Calculated properties

a-InGaZnO4 at a low density of 5.24 g/cm³, Ga atom (neighbours O at 1.81, 1.85, 1.86 and 1.87 Å; nearest metal Zn at 2.99 Å; 2.36 Å from the defect) at interstitial H (charge +1; as a hydroxyl; nearest metals Ga at 2.4 Å, Zn at 2.4 Å, In at 3.1 Å, Ga at 3.3 Å and Ga at 3.3 Å) by LAK ΔSCF on r2SCAN geometries (remark: not checked against measurements; a learned potential made the glass; without the cell's charged background, about 0.2 eV higher per unit of positive charge) => core-level Ga 2p binding-energy shift (relative to its element's mean in the defect-free film) -0.04 eV
zinc-blende Si0.5Ge0.5, Ge-site vacancy, an ordered alloy, charge 0, atom: Si with 4 Ge at 2.38 to 2.41 Å, 4.7 Å from the defect by HSE06 ΔSCF on r2SCAN geometries (remark: such values missed their lab check; metastable, as the same atoms form a lower defect; one k-point can split like atoms by about 0.3 eV; the frozen core may make Si's shifts 10 to 20% too large) => core-level Si 2p binding-energy shift (relative to the perfect crystal) -0.17 eV
amorphous Al2O3 with 7.2 OH/nm², full inhibitor layer of (dimethylamino)trimethylsilane (bound by SiMe3(NMe2) + H* → SiC3H9* + C2H7N), 1.11 nm² surface unit cell, packing density 2.7 molecules/nm² by ωB97M-V//r2SCAN+rVV10 (remark: r2SCAN+rVV10 missed its lab check on layers' densities and losses; one patch of a glass that a learned potential made; the slab has a lower form) => mean reaction energy per molecule -1.10 eV, reaction energy of putting back the most weakly held molecule -1.13 eV
amorphous Si3N4 with 4.3 NH2 and 4.3 NH per nm², reaction NMe3 → C3H9N* (in which the surface's N-Si bond parts; NMe3 = trimethylamine), 1.16 nm² cell, gas at 10 Pa by transition-state theory on ωB97M-V//r2SCAN+rVV10 (remark: r2SCAN+rVV10 missed its lab check on sticking probabilities; its edge-sharing tetrahedra may be unusually reactive; one patch of a glass that a learned potential made; other bonds change too; the product can fall back, so it assumes a further step that takes 1 s; the slab has a lower form) => log10 of the net rate per site in s⁻¹, ignoring competing reactions (150 °C) -9.9, log10 of the net rate per site in s⁻¹, ignoring competing reactions (250 °C) -10.5, log10 of the net rate per site in s⁻¹, ignoring competing reactions (350 °C) -11.0, log10 of the net rate per site in s⁻¹, ignoring competing reactions (450 °C) -11.3
gas-phase reaction AlEt2Cl → AlEtCl + Et by ωB97M-V//PBE0-D3(BJ) (remark: not checked against measurements) => bond dissociation enthalpy at 298 K 328.7 kJ/mol, Gibbs energy of reaction at 298 K and 1 bar 270 kJ/mol, Gibbs energy of reaction at 500 K and 1 bar 228 kJ/mol, Gibbs energy of reaction at 700 K and 1 bar 187 kJ/mol
In-Ga-Zn oxide (amorphous, 2:3:1 metal atomic ratio), metal with the most spin at an O vacancy holding one H (charge 0; with one electron trapped on metals) by HSE06 on r2SCAN geometries (remark: not checked against measurements; a learned potential made the glass; this method's Ga and In couplings were 30 to 70% too small in two measured radicals; the isotropic part lacks core polarization; such forms are almost never the stable ones; some sites may ionize in a larger cell) => isotropic ¹¹⁵In hyperfine coupling (mean over 4 sites where that is In) 3643 MHz, isotropic ¹¹⁵In hyperfine coupling (lowest of 4 sites where that is In) 1828 MHz, isotropic ¹¹⁵In hyperfine coupling (highest of 4 sites where that is In) 6098 MHz, scatter (1σ) of the isotropic ¹¹⁵In hyperfine coupling (over 4 sites where that is In) 2058 MHz, isotropic ⁶⁹Ga hyperfine coupling (mean over 4 sites where that is Ga) 2067 MHz, isotropic ⁶⁹Ga hyperfine coupling (lowest of 4 sites where that is Ga) 1474 MHz
amorphous InZnO_x (In/Zn = 2/1), O atom (bonded to 4 In; 3.90 Å from the defect) at interstitial H (charge +1; as a hydroxyl; nearest metals Zn at 2.3 Å, In at 2.6 Å, In at 2.7 Å, In at 2.8 Å and In at 2.8 Å) by HSE06 on r2SCAN geometries (remark: such values missed their lab check; a learned potential made the glass) => quadrupole coupling C_Q of ¹⁷O -3.23 MHz
reaction Al(N(CH3)2)(EtCp)* → Al(N(CH3)2)* + (EtCp)* on Al/Ir-terminated IrAl(110) by harmonic transition-state theory on optB88-vdW//rev-vdW-DF2 (remark: the same calculation in rev-vdW-DF2 missed its lab check on barriers) => log10 of the forward rate constant in s⁻¹ (200 °C) 9.7, log10 of the forward rate constant in s⁻¹ (300 °C) 10.4, log10 of the forward rate constant in s⁻¹ (400 °C) 10.8, log10 of the backward rate constant in s⁻¹ (300 °C, per site at unit coverages) 8.1
amorphous InZnO_x (In/Zn = 1/1), O atom (bonded to 1 In and 3 Zn; 2.98 Å from the defect) at an O vacancy (charge +2; the missing O was bonded to 2 In and 1 Zn; nearest metals In at 2.1 Å, Zn at 2.2 Å, In at 2.3 Å, Zn at 2.9 Å and In at 2.9 Å) by LAK on r2SCAN geometries (remark: such values missed their lab check; a learned potential made the glass) => quadrupole coupling C_Q of ¹⁷O -2.15 MHz
wurtzite ZnO with In on 12.5% of the cation sites and compensating vacancies on 6.25% of the cation sites, stress-free, one quasi-random Zn39In6O48 cell by DFT-r2SCAN (remark: not checked against measurements) => electromechanical coupling kt² 11.6 %
free-standing (001) slab of polar orthorhombic (Pca21) HfO2 with 6 cation layers, P ∥ c, 1×2 supercell of area 52 Å², 2 OH⁻/H⁺ adsorbate pairs on the +/− polar faces, 2 Al on Hf sites plus 1 V_O, dopants in the first cation layer at the + face by r2SCAN+rVV10 (remark: not checked against measurements; includes a lasting rearrangement of the host) => solution energy (taking up corundum and giving off monoclinic HfO2) 0.262 eV per Al
hydroxylated monoclinic HfO2(-111), with 2.3 terminal OH and 2.3 bridging OH per nm², Mo atom (in C5MoO5; bonded to 5 C, and to O of the surface) of the adsorbed product of the step Mo(CO)6 → Mo(CO)5* + CO, coverage 0.76 per nm² by r2SCAN ΔSCF on r2SCAN+rVV10 geometries (remark: not checked against measurements; the product may have lower forms; less sure for a transition metal in a compound) => core-level Mo 3d5/2 binding-energy shift (relative to Mo bonded to 6 C in gaseous hexacarbonylmolybdenum) -1.29 eV, initial-state part of the Mo 3d5/2 shift (relative to Mo bonded to 6 C in gaseous hexacarbonylmolybdenum) -0.27 eV, final-state (screening) part of the Mo 3d5/2 shift (relative to Mo bonded to 6 C in gaseous hexacarbonylmolybdenum) -1.02 eV
cubic Mo (#229), substitutional P (Mo site) at the 1/2⟨111⟩ dislocation of edge character, dislocation with b = 1/2⟨111⟩ lying along ⟨112⟩ in the (110) slip plane, defect–image distance 7.7 Å along the line by r2SCAN on PBEsol geometries (remark: this method missed its lab check in other metals) => binding energy to the dislocation (positive if they attract) 1.76 eV
Cl substituting for Ti at the metastable form of the coincidence interface of C54 TiSi2(001) with N-terminated TiN(111), one solute per 1.38 nm² of interface, 7:19 surface-cell match, rotation angle 4.2°, TiN under -3.1% and -3.6% in-plane strain, a shortest, c longest by DFT-PBEsol (remark: the same calculation in r2SCAN missed its lab check; an idealized interface, with no sites tried inside the TiN; the clean interface may be only metastable; the fracture surfaces are metastable; the conductor would break within itself first) => Rice-Wang change in the work of separation per solute atom (negative if embrittling) (solute on the TiSi2 fracture surface) -5.21 eV
reaction chain-C6* → CCCCC* + C* on Al/Sc-terminated Al3Sc(111), chain-C6: a chain of bare carbon atoms by harmonic transition-state theory on RPBE//rev-vdW-DF2 (remark: an adsorbed atom has sunk below the surface; the surface itself rearranges) => log10 of the backward rate constant in s⁻¹ (300 °C, per site at unit coverages) -3.8
isolated neutral Si–Cd atom pair, lowest electronic state found, interaction energy divided by the bare nuclear Coulomb repulsion by scalar-relativistic r2SCAN (remark: not checked against measurements) => screening function (0.5 Å apart) 0.0648, screening function (0.6 Å apart) 0.0448, screening function (0.7 Å apart) 0.0323, screening function (0.8 Å apart) 0.0232, screening function (0.9 Å apart) 0.0160, screening function (1 Å apart) 0.0111
diamond cubic Si (Fd-3m), C on Si's site next to Pt on Si's site, charge -1, Cs but nearly C3v symmetry by HSE06 at r2SCAN's lattice => mean distance from C to 3 Si neighbours (for the defect's C, 64-site cell, one k-point) 1.934 Å
In-Ga-Zn oxide (amorphous, 2:1:2 metal atomic ratio), O atom (bonded to 2 In, 1 Ga and 1 Zn at 1.92 to 2.23 Å), quenched sample no. 3, free of defects by HSE06 on r2SCAN geometries (remark: such values missed their lab check; a learned potential made the glass; the sign means little, as η is near 1) => quadrupole coupling C_Q of ¹⁷O -2.00 MHz
tetragonal La1 Ni1 O1 P1 (#129), relaxed using the r2SCAN functional by PBEsol + Boltzmann transport with a constant relaxation time (remark: the same calculation in r2SCAN missed its lab check on Hall coefficients for a constant mean free path; a component's sign depends on the scattering that is assumed; so anisotropic that a polycrystal's value can lie far from the mean; numerically unsure, as it hardly conducts in one direction) => ordinary weak-field Hall coefficient at 295 K (negative if electron-like) (field along a) -4.54 ×10⁻¹⁰ m³/C, ordinary weak-field Hall coefficient at 295 K (negative if electron-like) (field along c) -1.01 ×10⁻¹⁰ m³/C, ordinary weak-field Hall coefficient at 295 K (negative if electron-like) (averaged over directions) -3.37 ×10⁻¹⁰ m³/C
the gas-phase reaction YPh3 → YPh2 + Ph by a collision-limit estimate on ωB97M(2)//PBE0-D3(BJ) (remark: not checked against measurements) => log10 of an upper bound on the high-pressure rate constant in s⁻¹ (200 °C) -17.8, log10 of an upper bound on the high-pressure rate constant in s⁻¹ (300 °C) -11.3, log10 of an upper bound on the high-pressure rate constant in s⁻¹ (400 °C) -6.8
hexagonal C1 Mo1 (#187), migration of the Cu interstitial by PBEsol on r2SCAN geometries (remark: not checked against measurements) => migration barrier (within the (001) plane) 2.57 eV, upper bound on the migration barrier (in all three dimensions) 5.10 eV, solution energy at the highest saddle (against bulk Cu) 8.39 eV
(101) surface of α-cristobalite SiO2 with 4.9 Q³ silanols/nm², band of the Si-O stretch of OH bonded to Si (mixed with the bend of OH bonded to Si; motion of the slab's own bonds; 4 modes per cell) at the reacting site before the step O-H* + GaMe3 → O-GaMe2* + CH4, computational cell 1.6 nm² in area by r2SCAN+rVV10 => mean length of the stretching bonds 1.630 Å, Cartesian force constant between the bond's two atoms (along the bond) 26.4 eV/Å², share of the named motion in the band 50 %
hydrogenated amorphous silicon carbonitride (a-SiCN:H, 39 at.% H, Si36N22C28H54 cell), reaction Si-C + H2O → Si-OH + H-C of one molecule with one Si-C bond, one typical bond, r = 1.9 Å, θ(Si–C–X) = 104°/110°/121°, nearest neighbors of attacked Si: 1 N and 3 C, of leaving C: 1 H and 3 Si by transition-state theory on r2SCAN+rVV10 (remark: not checked against measurements; the glass is a bond-switching model; no tunnelling or back reaction) => log10 of the prefactor in s⁻¹ (including the zero-point term, 25 °C) 14.4, log10 of the rate constant in s⁻¹ (once the molecule is beside the bond, 400 °C) -2.4, log10 of the rate per bond in s⁻¹ (in equilibrium with the gas at 1 bar, 400 °C) -10.6, log10 of the prefactor in s⁻¹ (including the zero-point term, 400 °C) 13.2, log10 of the rate constant in s⁻¹ (once the molecule is beside the bond, 900 °C) 3.9, log10 of the rate per bond in s⁻¹ (in equilibrium with the gas at 1 bar, 900 °C) -3.8
gallium-doped wurtzite Al0.67Sc0.33N (16.7% of cation sites), (0001) film, -2% biaxial strain, Al24Sc16Ga8N48 SQS cell, homogeneous polarization switching via the h-BN-like structure by DFT-r2SCAN => spontaneous polarization (half the charge switched along c) 124.8 μC/cm²